Computed values

Q: What does r²SCAN+rVV10 give for an F atom (in F5W; bonded to W; accepting 2 H bonds from N; one of 4 alike) of the adsorbed product of the step N-H* + WF6 → N-WF5* + HF on TiN(111), with a full layer of NH in the places of the next N (coverage 1.08 per nm²) (remark: an idealized termination; the product may have lower forms)?
A: The d_F-W is 1.88 angstrom, the minimum H-to-acceptor distance in H-bonds accepted from nitrogen donors is 2.07 angstrom and the height z (z = 0 at the top heavy atom of the adsorbate-free surface) is 2.3 angstrom.